Task: estimate the rev-vdW-DF2//r2SCAN+rVV10 result for the etch step (*NH)SiF(CH3)2 + H2O(g) → *NH2 + SiF(CH3)2(OH)(g) (H2O breaking the last Si-N back bond) on hydroxylated (101) face of α-cristobalite (SiO2) bearing 4.9 Q³ silanols per nm² (A_cell = 1.63 nm²) (remark: r2SCAN+rVV10 missed its lab check on barriers).
Answer: activation energy Ea with respect to the adsorbed reactant state 1.09 eV, energy of the transition state with respect to the infinitely separated reactants 0.56 eV and energy barrier for the back reaction from the adsorbed product complex 1.24 eV

Task: estimate the rev-vdW-DF2//r2SCAN+rVV10 result for the etch step (*N)2(*NH)Si(NH2) + HF(g) + H2O(g) → (*N)2SiF(NH2)···*NH2 + H2O(g) (HF adding across the Si-N back bond (to *NH), with H2O as the proton's relay) on β-Si3N4 (0001) slab with 6.0 surface NH2 and 6.0 surface NH per square nanometer (1.50 nm² slab cell) (remark: r2SCAN+rVV10 missed its lab check on barriers; a lower path may exist).
Answer: energy barrier from the adsorbed state 1.27 eV, ETS − E_separated reactants -0.09 eV and activation energy of the reverse reaction, measured from an intermediate 0.63 eV

Task: estimate the RPBE//r2SCAN+rVV10 result for the etch step (*Ge)2(*GeF)GeF + HF(g) → (*Ge)2GeF2 + *GeHF (HF breaking the Ge-Ge dimer bond) on Ge(100)-(2×1), with one F on each dimer atom (1.28 nm² cell) (remark: r2SCAN+rVV10 missed its lab check on barriers).
Answer: activation energy Ea with respect to the adsorbed reactant state 1.21 eV

Q: What does HSE06-D3(BJ)//r2SCAN+rVV10 give for the reaction Si-H* + GaMe3 → Si-Me* + GaHMe2 (ligand's swap with surface hydrogen) on Si(100)-(2×1), with one H on each dimer atom (1.18 nm² cell) (remark: not checked against measurements)?
A: The reaction barrier with respect to the adsorbed initial state is 1.12 eV, the barrier height measured from the separated reactants is 0.57 eV, the back-reaction barrier from the surface-bound products is 1.23 eV and the overall energy barrier including desorption (largest rise from any state to a subsequent one) is 1.12 eV.